r2SCAN+rVV10 gives K3AuS2 (Ibam) a net spin moment of 0.00 μB/atom.
r2SCANh gives cubic Cs2F6Pb (#225) a net spin moment of 0.00 μB/atom.
r2SCAN+rVV10 gives Sc3CNHCl (P2/m) a net spin moment of 0.00 μB/atom.
DFT (r2SCAN) gives rhombohedral CoNi3Pt4 (#166) a net spin moment of 0.70 μB/atom.
DFT (r2SCAN) predicts that orthorhombic Ag2BaSe4Zr (#23) has a net spin moment of 0.00 μB/atom.
r2SCAN+U+rVV10 gives Cu2CoI4 (P-42m) a net spin moment of 0.00 μB/atom.
DFT (PBE) gives monoclinic Mn2NaO4 (#12) a net spin moment of 0.43 μB/atom.
DFT (PBE) predicts that NaB2F7 (Cc) has a net spin moment of 0.00 μB/atom.